Q: What does derived from G₀W₀@HSE06 give for monoclinic BiO₂ (#15)?
A: The G0W0 correction to the HSE06 band gap is 0.50 eV.